First-principles data

[r2SCAN+rVV10] a 5-layer stack of MoSe2 in AbA CaC AbA CaC AbA stacking, sites lettered from the bottom, anions in capitals: lattice parameter fixed to that of the isolated monolayer = 3.302 Å, dipole potential step (upper vacuum relative to lower vacuum) = 0.0 mV, out-of-plane dipole moment per unit area P_2D (positive upward) = 0.000 pC/m
[rev-vdW-DF2] solid Co(C7H10N2)2(C8H5F3NO)2 (C7H10N2 has SMILES CN(C)c1ccncc1, C8H5F3NO has SMILES [O-]C(=Cc1ccccn1)C(F)(F)F), molecular crystal, space group P-1, 1 formula unit per primitive cell (remark: this method missed its lab check on differences between like compounds; a free molecule has an imaginary mode): ZPE(gas) − ZPE(crystal) = -5.7 kJ mol⁻¹
[TASK] oxygen vacancy near the a-HfO2/a-InGaZnO4 interface, 3-coordinated site (all Hf) in amorphous HfO2, 1.8 Å away from interface 1 (remark: one site in one model; one charge is only metastable; a charge may be bound only by the small cell; a lower structure may be missing; the same calculation in HSE06 missed its lab check): thermodynamic charge-state transition energy (+2/0) measured from the valence band top of amorphous InGaZnO4 = 3.42 eV
[r2SCAN+rVV10] amorphous SiO2 with 4.1 OH/nm², reaction O-H* + MoO2Cl2 → O-MoO2Cl* + HCl at a full inhibitor layer of (3-aminopropyl)triethoxysilane (bound by APTES + H* → SiC7H18NO2* + C2H6O; 1.4 per nm²), less one molecule per cell,, cell footprint 1.45 nm² (remark: one patch of a glass that a learned potential made; the slab has a lower form): H–Cl distance between the reacting atoms in the transition state = 1.50 Å, Mo–O distance between the reacting atoms in the transition state = 2.07 Å, O–H distance between the reacting atoms in the transition state = 1.27 Å, Mo–Cl distance between the reacting atoms in the transition state = 2.76 Å
[harmonic transition-state theory on rev-vdW-DF2] CH3CH(CH3)N* → CH3C(CH3)N* + H* on the Si-terminated NiSi2(111) surface (remark: this method missed its lab check on barriers): 200 °C forward rate constant, log10(k/s⁻¹) = 9.3, 300 °C forward rate constant, log10(k/s⁻¹) = 10.1, 400 °C forward rate constant, log10(k/s⁻¹) = 10.6, log10 of the reverse rate constant in s⁻¹ at 300 °C, per site at unit coverages = 4.9
[PBE0-D3(BJ)//ωB97X-D3(BJ)] gas-phase protolysis Ru(EtCp)(dmpd) + HCl → Ru(dmpd)Cl + EtCpH, EtCpH: 1-ethylcyclopentadiene, dmpd: 2,4-dimethylpentadienyl (remark: the same calculation in ωB97M-V missed its lab check on transition metals' reaction enthalpies): heat of reaction ΔH at 298 K = 143.9 kJ mol⁻¹
[rev-vdW-DF2 on r2SCAN+rVV10 geometries] amorphous-phase HfO2, reaction Hf-O + CH3OH → Hf-OCH3 + H-O of one molecule with one Hf-O bond, attack at the Hf of one HfO8 unit, 2.2 Å bond taken as typical, leaving O shared by 3 Hf at 103° and 144° to this bond (remark: the same calculation in r2SCAN+rVV10 missed its lab check on reaction energies; a learned potential made the glass; other bonds change too; the search is unsure in glasses with a metal; the attacked bond doesn't fully break): reaction energy ΔE referenced to the isolated molecule and the bare glass, negative if favorable = 3.48 eV
[CCSD(T)//ωB97X-D3(BJ)] gas-phase dissociation BH2(OMe) → BH(OMe) + H (remark: not checked against measurements): 0 K bond dissociation energy = 4.44 eV